{"compound": "Ti at the Σ9 symmetric tilt GB in bcc W with boundary plane (221) and tilt axis [1-10]", "system": "GB solute coverage = 1.11 atoms nm⁻²", "method": "r2SCAN meta-GGA", "remark": "this method missed its lab check", "lowest segregation energy E_seg,min with respect to the most stable solute site in bulk W (negative if bound) [eV]": -0.17}
{"compound": "O interface diffusion at the W(110) ∥ TiN(111) CSL interface (N termination)", "system": "14:13 surface unit cells, twist angle 0.8°, in-plane strain in TiN of 0.8% and -2.2%", "method": "DFT (PBEsol)", "remark": "the same calculation in r2SCAN missed its lab check; an idealized interface", "energy of the segregated solute minus that at its most stable site in bulk W [eV]": -2.32}